Computed values

clean (10-10)-oriented In0.25Ga0.75N surface, reaction NH3(g) → NH2* + H* (dissociative adsorption; NH2 goes to the Ga atom and H to the N atom) at two bonded surface atoms (bare Ga and bare N), surface supercell of 1.39 nm² | r2SCAN+rVV10 (remark: one random arrangement of the alloy) | d(N–Ga) at the TS (bond formed): 1.98 angstrom | d(H–N) at the TS (bond formed): 1.39 angstrom | TS bond length of the N–H bond that is cleaved: 1.27 angstrom | lower bound on the imaginary frequency of the transition state: 1381 1/cm
clean GaN(0001)-2×2 with Ga adatoms, reaction N2H4(g) → N2H3* + H* (dissociative adsorption; N2H3 goes to the Ga rest atom and H to the Ga adatom) at an adatom and the nearest rest atom (bare Ga and bare Ga), 1.05 nm² cell | r2SCAN+rVV10 | d(N–Ga) at the TS (bond formed): 1.93 angstrom | d(H–Ga) at the TS (bond formed): 1.94 angstrom | TS bond length of the N–H bond that is cleaved: 1.64 angstrom | lower bound on the imaginary frequency of the transition state: 1032 1/cm